Simulation summary

| Crystal | Case | Functional | Remark | Isotropic ⁶⁹Ga hyperfine coupling a [MHz] | Axial ⁶⁹Ga hyperfine coupling b (A∥ = a + 2b) [MHz] |
|---|---|---|---|---|---|
| α-GaN | (Sc_Ga–V_N) defect complex, charge +2, spin 1/2, about Cs symmetry, nucleus: Ga with 4 N at 1.92 to 1.98 Å, 6.35 Å from the atom with the most spin, mean of 2 alike | r2SCAN on HSE06 geometries | rough, as it's sensitive to the k-mesh; the isotropic part lacks core polarization; in a test radical the isotropic part was over 25% off the all-electron value | 21.5 | 1.55 |